{"compound": "amorphous 49Na2O·1La2O3·50B2O3", "method": "r2SCAN+rVV10", "remark": "a learned potential made the glass", "isochoric specific heat capacity from harmonic phonons at 100 K [J/g·K]": 0.463, "isochoric specific heat capacity from harmonic phonons at 150 K [J/g·K]": 0.641, "isochoric specific heat capacity from harmonic phonons at 200 K [J/g·K]": 0.770, "isochoric specific heat capacity from harmonic phonons at 250 K [J/g·K]": 0.871, "isochoric specific heat capacity from harmonic phonons at 300 K [J/g·K]": 0.954, "isochoric specific heat capacity from harmonic phonons at 400 K [J/g·K]": 1.08}
{"compound": "amorphous Fe82B6Co6Zr6", "method": "r2SCAN meta-GGA", "remark": "a learned potential made the glass", "isochoric specific heat capacity from harmonic phonons at 100 K [J/g·K]": 0.237, "isochoric specific heat capacity from harmonic phonons at 150 K [J/g·K]": 0.322, "isochoric specific heat capacity from harmonic phonons at 200 K [J/g·K]": 0.367, "isochoric specific heat capacity from harmonic phonons at 250 K [J/g·K]": 0.392, "isochoric specific heat capacity from harmonic phonons at 300 K [J/g·K]": 0.408, "isochoric specific heat capacity from harmonic phonons at 400 K [J/g·K]": 0.425}
{"compound": "amorphous Si0.4Y0.32Al0.28O1.389N0.208", "method": "r2SCAN+rVV10", "remark": "a learned potential made the glass", "isochoric specific heat capacity from harmonic phonons at 500 K [J/g·K]": 0.745, "isochoric specific heat capacity from harmonic phonons at 600 K [J/g·K]": 0.783}
{"compound": "amorphous Ge16Se57S27", "method": "r2SCAN+rVV10", "remark": "a learned potential made the glass", "isochoric specific heat capacity from harmonic phonons at 100 K [J/g·K]": 0.241, "isochoric specific heat capacity from harmonic phonons at 150 K [J/g·K]": 0.295, "isochoric specific heat capacity from harmonic phonons at 200 K [J/g·K]": 0.325, "isochoric specific heat capacity from harmonic phonons at 250 K [J/g·K]": 0.342, "isochoric specific heat capacity from harmonic phonons at 300 K [J/g·K]": 0.353, "isochoric specific heat capacity from harmonic phonons at 400 K [J/g·K]": 0.365}
{"compound": "amorphous (ZrO2)0.62(BaO)0.38", "method": "r2SCAN+rVV10", "remark": "a learned potential made the glass", "isochoric specific heat capacity from harmonic phonons at 100 K [J/g·K]": 0.184, "isochoric specific heat capacity from harmonic phonons at 150 K [J/g·K]": 0.262, "isochoric specific heat capacity from harmonic phonons at 200 K [J/g·K]": 0.320, "isochoric specific heat capacity from harmonic phonons at 250 K [J/g·K]": 0.361, "isochoric specific heat capacity from harmonic phonons at 300 K [J/g·K]": 0.389, "isochoric specific heat capacity from harmonic phonons at 400 K [J/g·K]": 0.425}
{"compound": "amorphous (Nb2O5)0.439(SiO2)0.561", "method": "r2SCAN+rVV10", "remark": "a learned potential made the glass; the cells have voids", "isochoric specific heat capacity from harmonic phonons at 100 K [J/g·K]": 0.217, "isochoric specific heat capacity from harmonic phonons at 150 K [J/g·K]": 0.327, "isochoric specific heat capacity from harmonic phonons at 200 K [J/g·K]": 0.414, "isochoric specific heat capacity from harmonic phonons at 250 K [J/g·K]": 0.484, "isochoric specific heat capacity from harmonic phonons at 300 K [J/g·K]": 0.538, "isochoric specific heat capacity from harmonic phonons at 400 K [J/g·K]": 0.615}
{"compound": "amorphous (In2O3)0.362(Ga2O3)0.213(ZnO)0.425", "method": "r2SCAN+rVV10", "remark": "a learned potential made the glass", "isochoric specific heat capacity from harmonic phonons at 500 K [J/g·K]": 0.481, "isochoric specific heat capacity from harmonic phonons at 600 K [J/g·K]": 0.495}
{"compound": "amorphous (ZrO2)0.41(SiO2)0.33(HfO2)0.26", "method": "r2SCAN+rVV10", "remark": "a learned potential made the glass", "isochoric specific heat capacity from harmonic phonons at 100 K [J/g·K]": 0.165, "isochoric specific heat capacity from harmonic phonons at 150 K [J/g·K]": 0.253, "isochoric specific heat capacity from harmonic phonons at 200 K [J/g·K]": 0.323, "isochoric specific heat capacity from harmonic phonons at 250 K [J/g·K]": 0.378, "isochoric specific heat capacity from harmonic phonons at 300 K [J/g·K]": 0.420, "isochoric specific heat capacity from harmonic phonons at 400 K [J/g·K]": 0.477}
{"compound": "amorphous Zr54La31Hf15 oxide", "method": "r2SCAN+rVV10", "remark": "a learned potential made the glass", "isochoric specific heat capacity from harmonic phonons at 100 K [J/g·K]": 0.162, "isochoric specific heat capacity from harmonic phonons at 150 K [J/g·K]": 0.243, "isochoric specific heat capacity from harmonic phonons at 200 K [J/g·K]": 0.303, "isochoric specific heat capacity from harmonic phonons at 250 K [J/g·K]": 0.346, "isochoric specific heat capacity from harmonic phonons at 300 K [J/g·K]": 0.376, "isochoric specific heat capacity from harmonic phonons at 400 K [J/g·K]": 0.414}
{"compound": "amorphous (Ga2O3)0.429(SnO2)0.571", "method": "r2SCAN+rVV10", "remark": "a learned potential made the glass", "isochoric specific heat capacity from harmonic phonons at 100 K [J/g·K]": 0.176, "isochoric specific heat capacity from harmonic phonons at 150 K [J/g·K]": 0.266, "isochoric specific heat capacity from harmonic phonons at 200 K [J/g·K]": 0.336, "isochoric specific heat capacity from harmonic phonons at 250 K [J/g·K]": 0.390, "isochoric specific heat capacity from harmonic phonons at 300 K [J/g·K]": 0.430, "isochoric specific heat capacity from harmonic phonons at 400 K [J/g·K]": 0.482}
{"compound": "amorphous Fe73B14Sc13", "method": "r2SCAN meta-GGA", "remark": "a learned potential made the glass", "isochoric specific heat capacity from harmonic phonons at 500 K [J/g·K]": 0.492, "isochoric specific heat capacity from harmonic phonons at 600 K [J/g·K]": 0.499}
{"compound": "amorphous Si10Al7Te83 oxide", "method": "r2SCAN+rVV10", "remark": "a learned potential made the glass", "isochoric specific heat capacity from harmonic phonons at 500 K [J/g·K]": 0.462, "isochoric specific heat capacity from harmonic phonons at 600 K [J/g·K]": 0.478}